We ran RPBE on the 69° asymmetrical (7̄ 1̄ 4̄)//(1̄ 2̄ 3) grain boundary of CuAl₂ (θ phase) (remark: not checked against measurements; a lower structure may exist) and found that its grain boundary formation energy is 0.37 J/m2. We ran r²SCAN+rVV10//rev-vdW-DF2 on the F-transfer step from adsorbed BH₂F to the Rh(211) surface, BH₂F* → BH₂* + F* (remark: the same calculation in rev-vdW-DF2 missed its lab check; only an estimate, as no saddle converged; the slab's lower magnetic state isn't used) and found that its Ea from the adsorbed reactant is 2.12 eV and its Ea,app (from the gas-phase reactant) is -0.31 eV. When the aqueous conversion of [RuOF4(OH)]⁻ (octahedral, singlet) to [RuOF4(OH)]⁻ (octahedral, triplet) is calculated with PBE0-D3(BJ)/SMD//B3LYP-D4 with no outer waters (remark: not checked against measurements), the standard Gibbs energy change (ΔG°, 25 °C) is 0.3 kJ/mol. When the gas-phase dissociative ionization e⁻ + SiH2=NH → SiHNH + H⁺ + 2 e⁻ (parent molecule: silanimine) is calculated with r²SCAN-D4//ωB97X-D3(BJ) (remark: not checked against measurements), the thermodynamic threshold energy at 0 K is 16.83 eV. When the band of the antisymmetric Ge-H stretch of GeH3 bonded to Ge (2 modes per cell) at the reacting site after the step GeH4(g) → GeH3* + H* (at neighbouring atoms of two dimers in one row (bare Si and bare Ge)) on clean, 2×1-reconstructed (001) face of silicon (2.4 nm² cell) is calculated with r²SCAN+rVV10 (remark: the product may have lower forms), the minimum harmonic wavenumber among the band's modes is 2157 cm-1 and the ω_harm (highest mode of the band) is 2165 cm-1. We ran DFT-HSE06 on the V_O defect in rocksalt magnesium oxide (charge +1, spin 1/2, about Oh symmetry, nucleus: O with 6 Mg at 2.10 to 2.11 Å, 3.57 Å from the atom with the most spin, mean of 24 alike) and found that its smallest-magnitude principal value of the ¹⁷O hyperfine tensor is -0.66 MHz, its intermediate-magnitude principal value of the ¹⁷O hyperfine tensor is -0.68 MHz, its ¹⁷O A-tensor eigenvalue of largest magnitude is -0.96 MHz and its core correction A1c to the ¹⁷O Fermi-contact hyperfine coupling is -0.01 MHz. We ran DFT-PBEsol on wurtzite AlN with Be on 2.08% of the cation sites and O on 2.08% of the anion sites (stress-free, one quasi-random Al47BeN47O cell, lowest unconstrained path found for polarization reversal in 48 formula units) (remark: not checked against measurements) and found that its energy barrier to polarisation reversal, ΔEb is 88.9 meV per formula unit. We ran r²SCAN+rVV10//rev-vdW-DF2 on CH₃CH₂CH₃* on Si-terminated IrSi(011) (setting with b < a < c) (remark: the same calculation in rev-vdW-DF2 missed its lab check) and found that its ΔE_ads (negative for stable adsorption) is -0.40 eV and its formation energy relative to CH₄(g) and H₂(g) is 1.11 eV.